Calculated properties

| Crystal | Space group | Case | Functional | Remark | E_vac − EF [eV] | measured |
|---|---|---|---|---|---|---|
| NbPt2Al3 | Pmc21 | (110) surface, 11.2 Å film | PBE | - | 4.5 | - |
| La3Sn7(100) | Cmmm | 9.1-Å-thick slab | LDA | - | 3.8 | - |
| LuIn3(111) | Pm-3m | 7.8-Å-thick slab | revPBE+D3(BJ) | - | 3.8 | - |
| TiTaNbC3(110) | I4mm | 4.4-Å-thick slab | LDA | - | 3.7 | - |
| YTaC2 | R-3m | (10-10) surface, 5.6 Å film | r2SCAN | - | 3.9 | - |
| molybdenum monophosphide (MoP) | - | film with its surfaces parallel to the (11-20) planes, ≈10-Å-thick layer | PBE | - | 4.6 | - |
| NiAg2Cu3 | C2/m | (100) surface, 4.0 Å film | PBEsol | doubtful | 4.6 | - |
| Ti2ZrCN2(110) | I4mm | 8.7-Å-thick slab | PBEsol | - | 2.9 | - |
| MnCu2(0001) | P-3m1 | 12.5-Å-thick slab | LDA | doubtful | 5.4 | - |
| VCoAg(100) | Imm2 | 4.5-Å-thick slab | PBEsol | doubtful | 4.1 | - |
| BaFe2PAs(100) | I4mm | 7.7-Å-thick slab | r2SCAN | doubtful | 3.7 | - |
| MnP-type nickel monosilicide(100) | - | 10.3-Å-thick slab | PBEsol | - | 4.7 | NiSi (Pnma): work function 4.84 eV |